Calculated properties

* GeSe in non-crystalline form, reaction Ge-Se + H2O → Ge-OH + H-Se of one molecule with one Ge-Se bond, at one 2.43 Å bond picked for a low transition state, with the attacked Ge bonded to 2 Se and 2 Ge, and the leaving Se to 2 Ge at an angle of 94° to the bond, at the transition state: r2SCAN+rVV10 (remark: a learned potential made the glass; the highest of 2 saddles) imaginary wavenumber with the rest of the glass held still 281 cm-1, distance from the attacked Ge to the leaving Se 3.94 Å, distance from the attacked Ge to the molecule's O 1.87 Å, distance from the molecule's O to the transferred H 1.51 Å, distance from the leaving Se to the transferred H 1.56 Å
* GeS2 in non-crystalline form, reaction S-S + H2O → S-OH + H-S of one molecule with one S-S bond, at one 2.05 Å bond picked as typical, with the attacked S bonded to 1 S and 1 Ge, and the leaving S to 1 S and 1 Ge at an angle of 101° to the bond, at the transition state: r2SCAN+rVV10 (remark: a learned potential made the glass; the highest of 2 saddles) imaginary wavenumber with the rest of the glass held still 584 cm-1, distance from the attacked S to the leaving S 2.07 Å, distance from the attacked S to the molecule's O 2.11 Å, distance from the molecule's O to the transferred H 1.89 Å, distance from the leaving S to the transferred H 1.40 Å
* amorphous TeO2, reaction Te-O + H2O → Te-OH + H-O of one molecule with one Te-O bond, at one 2.02 Å bond picked as typical, with the attacked Te bonded to 4 O, and the leaving O to 2 Te at an angle of 119° to the bond, at the transition state: r2SCAN+rVV10 (remark: a learned potential made the glass; the attacked bond doesn't fully break) imaginary wavenumber with the rest of the glass held still 714 cm-1, distance from the attacked Te to the leaving O 2.18 Å, distance from the attacked Te to the molecule's O 2.20 Å, distance from the molecule's O to the transferred H 1.28 Å, distance from the leaving O to the transferred H 1.14 Å
* SnO2 in non-crystalline form, reaction Sn-O + H2 → Sn-H + H-O of one molecule with one Sn-O bond, TS for attack on Sn at one typical site: 2.03 Å bond, Sn with 6 O neighbors, leaving O with 3 Sn neighbors, angles to the bond 107° and 127°: r2SCAN+rVV10 (remark: a learned potential made the glass; reducing the cations instead may be far more favourable; the attacked bond doesn't fully break) imaginary wavenumber with the rest of the glass held still 1118 cm-1, distance from the attacked Sn to the leaving O 2.26 Å, distance from the attacked Sn to the molecule's attacking H 2.03 Å, distance from the molecule's attacking H to the transferred H 1.10 Å, distance from the leaving O to the transferred H 1.15 Å
* hydrogenated amorphous silicon, with 10% H (modelled as H12Si108), reaction Si-H + CH3OH → Si-OCH3 + H2 of one molecule with one Si-H bond, at one 1.5 Å bond picked as typical, with the attacked Si bonded to H at 1.50, Si at 2.33, Si at 2.35 and Si at 2.48 Å, and the leaving H to 1 Si, at the transition state: r2SCAN+rVV10 (remark: a learned potential made the glass; other bonds change too; the highest of 2 saddles) imaginary wavenumber with the rest of the glass held still 333 cm-1, distance from the attacked Si to the leaving H 2.09 Å, distance from the attacked Si to the molecule's O 1.94 Å, distance from the molecule's O to the transferred H 0.99 Å, distance from the leaving H to the transferred H 2.50 Å
* GeSe2 in non-crystalline form, reaction Se-Se + HCl → Se-Cl + H-Se of one molecule with one Se-Se bond, at one 2.35 Å bond picked as typical, with the attacked Se bonded to 1 Se and 1 Ge, and the leaving Se to 1 Se and 1 Ge at an angle of 96° to the bond, at the transition state: r2SCAN+rVV10 (remark: a learned potential made the glass; other bonds change too; the highest of 2 saddles; the attacked bond doesn't fully break) imaginary wavenumber with the rest of the glass held still 773 cm-1, distance from the attacked Se to the leaving Se 2.73 Å, distance from the attacked Se to the molecule's Cl 2.40 Å, distance from the molecule's Cl to the transferred H 3.71 Å, distance from the leaving Se to the transferred H 1.95 Å
* As2Se3 in non-crystalline form, reaction As-Se + H2 → As-H + H-Se of one molecule with one As-Se bond, at the saddle point for breaking a typical 2.42 Å bond between the As under attack (3 Se neighbors) and the leaving Se (2 As neighbors, bond angle 91°): r2SCAN+rVV10 (remark: a learned potential made the glass; the attacked bond doesn't fully break) imaginary wavenumber with the rest of the glass held still 1131 cm-1, distance from the attacked As to the leaving Se 2.57 Å, distance from the attacked As to the molecule's attacking H 1.78 Å, distance from the molecule's attacking H to the transferred H 1.24 Å, distance from the leaving Se to the transferred H 1.65 Å
* amorphous Si40C44H60 (SiC:H, [H] = 42 at.%), reaction Si-C + HCl → Si-Cl + H-C of one molecule with one Si-C bond, at one 1.89 Å bond picked for a low product, with the attacked Si bonded to 4 C, and the leaving C to 1 H and 3 Si at angles of 84°, 113° and 116° to the bond, at the transition state: r2SCAN+rVV10 (remark: the glass is a bond-switching model) imaginary wavenumber with the rest of the glass held still 641 cm-1, distance from the attacked Si to the leaving C 2.17 Å, distance from the attacked Si to the molecule's Cl 3.04 Å, distance from the molecule's Cl to the transferred H 1.74 Å, distance from the leaving C to the transferred H 1.31 Å
* ZnSnO3 in non-crystalline form, reaction Zn-O + H2 → Zn-H + H-O of one molecule with one Zn-O bond, at one 2 Å bond picked for a low transition state, with the attacked Zn bonded to 4 O, and the leaving O to 1 Zn and 2 Sn at angles of 102° and 117° to the bond, at the transition state: r2SCAN+rVV10 (remark: a learned potential made the glass; other bonds change too; reducing the cations instead may be far more favourable) imaginary wavenumber with the rest of the glass held still 605 cm-1, distance from the attacked Zn to the leaving O 2.96 Å, distance from the attacked Zn to the molecule's attacking H 1.67 Å, distance from the molecule's attacking H to the transferred H 0.93 Å, distance from the leaving O to the transferred H 1.33 Å
* Si42C10O64 model of amorphous silicon oxycarbide containing 9 at.% carbon and no hydrogen, reaction Si-O + HBr → Si-Br + H-O of one molecule with one Si-O bond, in the transition state, for a 1.67 Å bond chosen as representative, where the Si under attack is bound to 3 O and 1 C and the departing O to 2 Si at 131° to the bond: r2SCAN+rVV10 (remark: the glass is a bond-switching model) imaginary wavenumber with the rest of the glass held still 67 cm-1, distance from the attacked Si to the leaving O 1.95 Å, distance from the attacked Si to the molecule's Br 2.77 Å, distance from the molecule's Br to the transferred H 2.02 Å, distance from the leaving O to the transferred H 1.00 Å